Computed values

Task: estimate the HISS result for a (11-20) slab of trigonal ScAcTeO6 (space group P312) (8.0 Å film).
Answer: computed smallest direct gap 4.697 eV

Task: estimate the HSE06 hybrid DFT result for monoclinic SnGe3Se3Te (space group Cm).
Answer: computed smallest direct gap 0.815 eV